DFT results

crystal & case & theory & remark & core-level Hf 4f7/2 binding-energy shift (relative to the substrate's own line) [eV] & initial-state part of the Hf 4f7/2 shift (relative to the substrate's own line) [eV] & final-state (screening) part of the Hf 4f7/2 shift (relative to the substrate's own line) [eV] \\
\hline
fluorinated monoclinic HfO2(-111), with 18.3 F per nm² & surface Hf atom (bonded to 3 O and 4 F, and to F of the adsorbate; 2.1 Å below the adsorbate-free surface's top heavy atom) beside intact adsorbed HF, coverage 0.76 per nm² & r2SCAN ΔSCF on r2SCAN+rVV10 geometries & its lab check passed, but had no case like this; the surface is metastable, as it has a lower form; a bond of the surface opens; less sure for a transition metal in a compound & 1.10 & 0.77 & 0.33 \\